Computed values

* orthorhombic Sr2Fe4GeP3 (Amm2): r2SCAN density 5.16 g/cm³, energy above competing phases 56 meV/atom, cohesive energy 4.25 eV/atom, states at Fermi level 0.51 per eV per atom
* orthorhombic YbCrO3 (Pnma): HSE06 energy of formation -2.9 eV/atom
* CsCl-type ScCo: r2SCAN bulk modulus 101 GPa
* hexagonal Sc2CdN (P63/mmc): r2SCAN net moment 0.0 μB/atom
* tetragonal Al2CTe (I-42d): HSE06 calculated band gap 1.4 eV
* orthorhombic LiAg3O2 (Ibam): r2SCAN, Reuss's bound at 300 K Reuss bulk modulus at 300 K by r2SCAN 73.0 GPa
* Ti2MnB2 (P4/mbm): r2SCAN net moment 0.0 μB/atom
* kyanite (Al2SiO5) (P-1): G0W0@r2SCAN calculated excess of the least direct gap over the band gap by G0W0, before the exciton 0.13 eV